When Ca2La2Mg3 in Cmmm is calculated with r²SCAN, the 5d orbital population per La atom (occupied states) is 2.9, the occupied La 5d band center relative to the Fermi level is -1.15 eV, the 4f orbital population per La atom (occupied states) is 0.1 and the occupied La 4f band center relative to the Fermi level is -0.65 eV.

We ran r2SCAN+rVV10 on RaYBr5 in C2/c and found that its 4d orbital population per Y atom (occupied states) is 1.6, its 4p orbital population per Br atom (occupied states) is 5.5 and its occupied Br 4p band centre relative to the VBM is -1.88 eV.

When GaSe2 in P1 is calculated with r2SCAN+rVV10, the 4s orbital population per Ga atom (occupied states) is 1.1, the occupied Ga 4s band centre relative to the VBM is -7.40 eV, the 4p orbital population per Ga atom (occupied states) is 1.7, the 4p orbital population per Se atom (occupied states) is 4.3 and the occupied Se 4p band centre relative to the VBM is -3.00 eV.

We ran r²SCAN on RaGa2O4 in P6_322 and found that its 4s orbital population per Ga atom (occupied states) is 0.5, its occupied Ga 4s band centre relative to the VBM is -5.06 eV, its 4p orbital population per Ga atom (occupied states) is 0.9, its occupied Ga 4p band centre relative to the VBM is -2.98 eV, its 2p orbital population per O atom (occupied states) is 5.1 and its occupied O 2p band centre relative to the VBM is -1.47 eV.

We ran r2SCAN+rVV10 on C12H14Br2N2PdS in P-1 and found that its 2p orbital population per N atom (occupied states) is 3.0, its occupied N 2p band centre relative to the VBM is -6.02 eV, its 1s orbital population per H atom (occupied states) is 0.7, its occupied H 1s band centre relative to the VBM is -5.96 eV, its 4d orbital population per Pd atom (occupied states) is 8.9 and its occupied Pd 4d band centre relative to the VBM is -1.79 eV.

We ran r2SCAN+rVV10 on Y8GaTe4Se3 in R-3m and found that its 5s orbital population per Te atom (occupied states) is 1.6, its occupied Te 5s band center relative to the Fermi level is -12.60 eV, its 5p orbital population per Te atom (occupied states) is 4.6, its occupied Te 5p band center relative to the Fermi level is -4.20 eV, its 4p orbital population per Se atom (occupied states) is 4.6 and its occupied Se 4p band center relative to the Fermi level is -5.18 eV.

We ran r²SCAN on Ta8Mn in I4/mmm and found that its 5d orbital population per Ta atom (occupied states) is 4.1, its occupied Ta 5d band center relative to the Fermi level is -1.82 eV, its 3d orbital population per Mn atom (occupied states) is 5.7 and its occupied Mn 3d band center relative to the Fermi level is -2.23 eV.

When La3RuIn in P6_3/mmc is calculated with r²SCAN, the 5s orbital population per In atom (occupied states) is 1.3, the occupied In 5s band center relative to the Fermi level is -5.06 eV, the 5p orbital population per In atom (occupied states) is 2.2 and the occupied In 5p band center relative to the Fermi level is -0.98 eV.